First-principles data

formula	symmetry	functional	result
Pu<sub>4</sub>C<sub>2</sub>Cl<sub>5</sub>	Immm, No. 71	DFT (r2SCAN)	mean Bader basin volume (Pu) 21.4 Å³; mean Bader basin volume (C) 13.2 Å³; mean Bader basin volume (Cl) 27.1 Å³
CmHO	F-43m, No. 216	DFT (r2SCAN)	electrons per atom (filled shells, H 1s) 1.2; band centre from the valence band top (filled shells, H 1s) -2.84 eV
YInSeS	R3m, No. 160	r2SCAN+rVV10	elastic constant (C11) 72.1 GPa; elastic constant (C12) 22.9 GPa; elastic constant (C13) 19.3 GPa; elastic constant (C33) 56.6 GPa; elastic constant (C44) 13.1 GPa; elastic constant (C14) -1.5 GPa
Ca<sub>2</sub>Rh<sub>2</sub>Sb	C2/c, No. 15	DFT (r2SCAN)	field gradient Vzz (Sb) -6.72 ×10²¹ V/m²; field gradient's asymmetry (Sb) 0.55; quadrupole coupling size (Sb) 88.2 MHz; highest NQR line (Sb) 25.1 MHz